First-principles data

At the DFT-r2SCAN level, a Ba dopant on a C site in 4H-SiC (on the 2b site with 4 Si neighbours at a mean 1.88 Å) shows a distance from the Ba atom to its nearest neighbour, Si (charge +5) of 2.71 Å, a displacement of the Ba atom from the lattice site (charge +5) of 0.02 Å, a distance from the Ba atom to its nearest neighbour, Si (charge +3) of 2.74 Å, a displacement of the Ba atom from the lattice site (charge +3) of 0.04 Å, a distance from the Ba atom to its nearest neighbour, Si (charge +2) of 2.74 Å and a displacement of the Ba atom from the lattice site (charge +2) of 0.04 Å.